First-principles data

gas-phase dissociation Zr(NMe2)2(OH) → Zr(NMe2)2 + OH; r²SCAN-D4//ωB97X-D3(BJ) (remark: not checked against measurements; a ground state's spin is unsure); bond strength (BDE, 0 K): 5.51 eV
dissociation of adsorbed SiCl3I into SiCl2I* and Cl* on Si-terminated Mo3Si(110); rev-vdW-DF2 (remark: this method missed its lab check; an adsorbed state has a lower form, perhaps behind a barrier; DFT didn't follow the whole path); forward activation barrier from the adsorbed reactant: 0.09 eV
bare C54-TiSi2(001), F atom (in F4Mo; bonded to Mo, and to Ti of the surface; one of 2 alike) of reacted MoF6 (split into F4Mo (on Si and Ti) and 2 × F (on Ti)), coverage 0.64 per nm²; PBEsol ΔSCF on r²SCAN+rVV10 geometries (remark: not checked against measurements; the thin slab distorts; the surface is metastable, as it has a lower form; other products may be lower); F 1s XPS chemical shift referenced to F bonded to Mo in the free MoF6 molecule after addition of the adsorbate-free surface's work function: -4.32 eV
electron-impact ion-pair formation of La⁺ and H⁻ from gas-phase LaH; ωB97M-V//ωB97X-D3(BJ) (remark: not checked against measurements; spin-contaminated; an atom's spin-orbit lowering may be too small); minimum energy thermochemically required for the reaction at 0 K: 7.43 eV
Nb-substituted 2H-MoSe2 (P63/mmc, 3.12% of Mo replaced, N_Nb = 5.0×10²⁰ cm⁻³), bulk layered material, ordered neutral dopants, lattice constants fixed at pristine r2SCAN+rVV10 values, SOC neglected; TASK on r²SCAN+rVV10 geometries (remark: not checked against measurements); valence-band shift ΔE_v relative to the undoped crystal, aligned at the host cores: 0.059 eV; spectral weight retained by the valence band edge: 96 %; Nb character of the VBM: 3.0 %; energy shift of the bottom of the conduction band on doping, with the cores of the host atoms lined up: 0.023 eV; retained spectral weight at the conduction band minimum (CBM): 98 %; Nb-projected weight of the conduction-band edge: 0.5 %
a 2-atom Pd cluster on hydroxylated α-Al2O3(0001), with 15.3 bridging OH per nm², lowest flat-lying form; r²SCAN+rVV10; shortest Pd-Pd distance in the cluster: 2.49 Å; d_min to surface O: 2.20 Å; net atomic charge summed over the cluster, Bader method: -0.06 e; cluster net spin magnetic moment from Hirshfeld analysis: 1.8 μ_B; E_adh, frozen free-cluster reference (positive = bound): 1.51 eV
Be/O co-substituted wurtzite Al0.75Sc0.25N (4.17% of cation sites Be, 4.17% of anion sites O), fully relaxed, single Al34Sc12Be2N46O2 SQS; PBEsol; static dielectric constant perpendicular to c at fixed strain: 9.50; static dielectric constant parallel to c at constant strain, ε_∥^S: 12.94
amorphous InGaZnO4 (cooled at 3 K/ps), O atom (bonded to 1 In and 2 Zn at 1.87 to 2.09 Å), defect-free, quenched sample 5; r2SCAN (remark: such values missed their lab check; a learned potential made the glass); nuclear quadrupole coupling constant C_Q of ¹⁷O: 4.89 MHz; η_Q: 0.10
pair of neutral Sc and Cu atoms in vacuum, lowest-energy state found, classical scattering from the repulsive branch, as a function of c.m. collision energy; scalar-relativistic PBE0 (remark: not checked against measurements); MTCS at 100 eV: 3.19 Å²; MTCS at 300 eV: 1.91 Å²; MTCS at 1000 eV: 1.02 Å²; MTCS at 3000 eV: 0.519 Å²
aqueous [Co(C6H5O7)(H2O)3]⁻, octahedral, quartet, ligand bound by 1 alcohol OH and 2 carboxyl O, protonated at coordinated alcohol O; ligand, in any protonation state: citrate; ωB97M-V/SMD//B3LYP-D4 with 12 explicit outer waters; total intrinsic atomic orbital (IAO) charge on the outer waters: -0.18 e
trigonal Te, carbon interstitial; r²SCAN+rVV10; nearest-neighbour C–Te distance, charge state +2: 2.06 Å; nearest-neighbour C–Te distance, charge state +1: 2.06 Å; nearest-neighbour C–Te distance, charge state 0: 2.05 Å; nearest-neighbour C–Te distance, charge state -1: 2.05 Å; nearest-neighbour C–Te distance, charge state -2: 2.04 Å
amorphous In-Ga-Zn-O (In:Ga:Zn = 2:1:1), In atom (bonded to 6 O at 2.10 to 2.42 Å), melt-quench model no. 6, without defects; LAK on r²SCAN geometries (remark: such values missed their lab check, which had only other elements; a learned potential made the glass; the sign means little, as η is near 1); ¹¹⁵In nuclear quadrupole coupling constant (C_Q): -243 MHz
[MoF(H2O)5]²⁺ + F⁻ = [MoF2(H2O)4]⁺ + H2O in aqueous solution; r²SCAN-D4/SMD//B3LYP-D4 with no outer waters (remark: the same calculation in ωB97M-V/SMD missed its lab check; the method's mean absolute error on like measurements is 8.8 log units); log10 of the association constant at 25 °C: 20.6
gas-phase Si2H6 activation by PtCl2(CO) through oxidative addition to yield Pt(SiH3)2Cl2(CO); ωB97M-V//ωB97X-D3(BJ) (remark: this method missed its lab check on activation energies); ΔH‡ (298 K, singlet path, vs. separated reactants): -80.6 kJ mol⁻¹
clean TiN(100), surface Ti atom (bonded to 5 N, and to N of the adsorbate; level with the adsorbate-free surface's top heavy atom; one of 2 alike) beside intact adsorbed Zr(NMe2)4, adsorbed at a surface density of 0.86 × 10¹⁴ per cm²; RPBE ΔSCF on r²SCAN+rVV10 geometries (remark: its lab check passed, but had no case like this); binding energy offset of the titanium 2p3/2 photoemission peak from the substrate's own peak: 0.14 eV
β-Si3N4(0001) with 6.0 OH and 6.0 NH per nm², (2,4-dimethylpentadienyl)(ethylcyclopentadienyl)ruthenium adsorbed, 1.50 nm² cell, gas at 10 Pa; transition-state theory on ωB97M-V//r²SCAN+rVV10 (remark: not checked against measurements; the slab has a lower form); log10 θ_eq of the intact molecule at 250 °C, neglecting reactions: -4.4